First-principles data

## Sr-Zr co-doped wurtzite GaN with 8.33% Sr and 8.33% Zr on the cation sites, no applied stress, one SQS realization with cell contents Ga40Sr4Zr4N48
LDA results
remark: not checked against measurements
longitudinal sound speed along c at open circuit: 7.09 km/s

## Cd-substituted wurtzite ZnS (33.3% cation-site substitution), no applied stress, one SQS realization with cell contents Zn32Cd16S48
r²SCAN+rVV10 results
remark: not checked against measurements
longitudinal sound speed along c at open circuit: 5.42 km/s

## Nd-substituted wurtzite GaN (33.3% cation-site substitution), no applied stress, one SQS realization with cell contents Ga32Nd16N48
HSE06 results
remark: not checked against measurements
longitudinal sound speed along c at open circuit: 6.02 km/s

## Cd-substituted wurtzite ZnO (25% cation-site substitution), (0001)-oriented film at -3% biaxial strain, single Zn36Cd12O48 special quasirandom structure
r²SCAN+rVV10 results
remark: not checked against measurements
longitudinal sound speed along c at open circuit: 6.42 km/s

## wurtzite Zn0.67Mg0.33O with gallium substituted on 4.17% of cation sites and a compensating cation-vacancy concentration of 2.08% of cation sites, no applied stress, one SQS realization with cell contents Zn29Mg16Ga2O48
PBEsol results
remark: not checked against measurements
longitudinal sound speed along c at open circuit: 6.50 km/s

## wurtzite ZnS with Mg on 25% of the cation sites, stress-free, one quasi-random Zn36Mg12S48 cell
PBEsol results
remark: not checked against measurements
longitudinal sound speed along c at open circuit: 5.96 km/s

## wurtzite polymorph of GaN with As substituting for 4.17 of every 100 anions, supercell of Ga48N46As2, σij = 0 for all components
r²SCAN+rVV10 results
remark: not checked against measurements
longitudinal sound speed along c at open circuit: 7.97 km/s

## wurtzite ZnO with Na on 25% of the cation sites and In on 25% of the cation sites, stress-free, one quasi-random Zn24Na12In12O48 cell
HSE06 results
remark: not checked against measurements
longitudinal sound speed along c at open circuit: 5.02 km/s

## wurtzite ZnO with scandium substituted on 8.33% of cation sites and a compensating cation-vacancy concentration of 4.17% of cation sites, no applied stress, one SQS realization with cell contents Zn42Sc4O48
r²SCAN+rVV10 results
remark: not checked against measurements
longitudinal sound speed along c at open circuit: 5.93 km/s

## wurtzite GaN with Mg on 16.7% of the cation sites and Ti on 16.7% of the cation sites, (0001) film at +2% biaxial strain, one quasi-random Ga32Mg8Ti8N48 cell
PBEsol results
remark: not checked against measurements
longitudinal sound speed along c at open circuit: 7.08 km/s